Simulation summary

r2SCAN meta-GGA predicts that Ir1 Rh3 [#65] has an average QTAIM atomic volume of Rh of 13.4 Å³ and an average QTAIM atomic volume of Ir of 15.1 Å³. r2SCAN meta-GGA predicts that MgZn2Ga5 [Immm] has an average QTAIM atomic volume of Mg of 9.5 Å³, an average QTAIM atomic volume of Zn of 19.1 Å³ and an average QTAIM atomic volume of Ga of 19.0 Å³. r²SCAN+rVV10 predicts that CsTl2BiBr6 [R3] has an average QTAIM atomic volume of Cs of 39.4 Å³, an average QTAIM atomic volume of Tl of 33.9 Å³, an average QTAIM atomic volume of Bi of 22.3 Å³ and an average QTAIM atomic volume of Br of 42.0 Å³. r2SCAN meta-GGA predicts that Li2PbRh2O6 [C2/m] has an average QTAIM atomic volume of Li of 3.3 Å³, an average QTAIM atomic volume of Pb of 15.3 Å³, an average QTAIM atomic volume of Rh of 12.1 Å³ and an average QTAIM atomic volume of O of 13.7 Å³. r2SCAN meta-GGA predicts that Ge2 Nb2 Sc1 [#127] has an average QTAIM atomic volume of Sc of 11.2 Å³, an average QTAIM atomic volume of Nb of 17.8 Å³ and an average QTAIM atomic volume of Ge of 19.9 Å³. r2SCAN meta-GGA predicts that Ga3 Sn1 Ti12 [#47] has an average QTAIM atomic volume of Ti of 14.1 Å³, an average QTAIM atomic volume of Ga of 23.6 Å³ and an average QTAIM atomic volume of Sn of 27.7 Å³. r2SCAN meta-GGA gives Ba2Pd3AgGa4 [P-4m2] an average QTAIM atomic volume of Ba of 25.3 Å³, an average QTAIM atomic volume of Pd of 24.0 Å³, an average QTAIM atomic volume of Ag of 21.8 Å³ and an average QTAIM atomic volume of Ga of 18.3 Å³. r2SCAN meta-GGA gives PrMnGe [P4/nmm] an average QTAIM atomic volume of Pr of 24.3 Å³, an average QTAIM atomic volume of Mn of 14.9 Å³ and an average QTAIM atomic volume of Ge of 27.1 Å³. r2SCAN meta-GGA predicts that GdMgPd [P-62m] has an average QTAIM atomic volume of Gd of 20.1 Å³, an average QTAIM atomic volume of Mg of 8.3 Å³ and an average QTAIM atomic volume of Pd of 37.6 Å³. r2SCAN meta-GGA predicts that Ca2 Ir1 La2 [#123] has an average QTAIM atomic volume of Ca of 30.2 Å³, an average QTAIM atomic volume of La of 39.2 Å³ and an average QTAIM atomic volume of Ir of 46.4 Å³. r2SCAN meta-GGA gives CeYP2 [R-3m] an average QTAIM atomic volume of Ce of 20.5 Å³, an average QTAIM atomic volume of Y of 15.4 Å³ and an average QTAIM atomic volume of P of 30.7 Å³. r²SCAN+rVV10 gives Ca1 Te4 Tl2 U1 [#10] an average QTAIM atomic volume of Tl of 32.3 Å³, an average QTAIM atomic volume of Ca of 14.8 Å³, an average QTAIM atomic volume of U of 23.3 Å³ and an average QTAIM atomic volume of Te of 44.1 Å³. r2SCAN meta-GGA gives Ba1 Mg3 N4 Si1 [#88] an average QTAIM atomic volume of Ba of 22.1 Å³, an average QTAIM atomic volume of Mg of 5.3 Å³, an average QTAIM atomic volume of Si of 3.6 Å³ and an average QTAIM atomic volume of N of 18.9 Å³. r2SCAN meta-GGA predicts that Au2 Cu1 Pd1 [#123] has an average QTAIM atomic volume of Pd of 15.3 Å³, an average QTAIM atomic volume of Cu of 10.7 Å³ and an average QTAIM atomic volume of Au of 17.7 Å³. r2SCAN meta-GGA predicts that ScMg4Pt5 [P4/mmm] has an average QTAIM atomic volume of Sc of 9.5 Å³, an average QTAIM atomic volume of Mg of 5.2 Å³ and an average QTAIM atomic volume of Pt of 25.9 Å³. r2SCAN meta-GGA predicts that CaMgAg4 [F-43m] has an average QTAIM atomic volume of Ca of 14.5 Å³, an average QTAIM atomic volume of Mg of 10.5 Å³ and an average QTAIM atomic volume of Ag of 24.6 Å³.